Computed values

- diffusion of the Si self-interstitial along the (114)[1-10] symmetric tilt grain boundary in C11b MoSi2: DFT (PBEsol) (remark: not checked against measurements) migration barrier in the easiest direction minus the bulk's, plus the segregation energy -3.39 eV
- diffusion of the Si self-interstitial along the coincidence interface of tetragonal MoSi2(110) with Si-terminated 3C-SiC(111), 4:9 supercell match, relative rotation 0.1°, with the strain (-2% and -2.3%) applied to SiC: RPBE (remark: the same calculation in r2SCAN missed its lab check; an idealized interface) migration barrier in the easiest direction minus the bulk's, plus the segregation energy -2.08 eV